| compound | case | functional | Al-O Wiberg bond order (bond to the leaving group) |
|---|---|---|---|
| fourth transition state in the aqueous cleavage of the Al-O bond of Al(OH)2(H2O)-OAl(OH)2(H2O) (a cluster model of Al2O3) by HO2⁻ (keeping its O-O bond) | 3 further explicit waters, etchant at 1 mol/L, a path on which the metal first binds the new group; at this point: Al-O breaks | ωB97M-V/SMD//B3LYP-D4 | 0.13 |